Within PBEsol, the Zn₂Rh₂Ba (100) surface [I4/mmm] (slab thickness = 4.5 Å) (remark: doubtful) is found to have an electronic density of states near the Fermi level (within about 0.2 eV) of 0.863 states/eV per atom.